Simulation summary

[r2SCAN] Co on the Ru sublattice at the Σ7 (321)[-111] symmetric tilt GB of CsCl-ordered RuAl, substituted for the most compressed Ru atom, one solute atom per 1.00 nm² of grain boundary (remark: not checked against measurements): E_seg relative to a substitutional site in bulk RuAl (negative if bound) = -0.46 eV